[r²SCAN] trigonal MnHfAs2 [P-3m1, No. 164], P at the As position (next to 3 Hf and 3 Mn), 1/16 substitution: unit cell dimension a = 3.748 Å, unit-cell parameter c = 12.41 Å, mean distance between the dopant and its 6 nearest neighbours = 2.621 Å, relative change in volume per atom = -0.652 %
[HSE06] tetragonal LaIr2GeSi [I4mm, No. 107], (100)-oriented surface, 12.4 Å thick: electron work function = 4.3 eV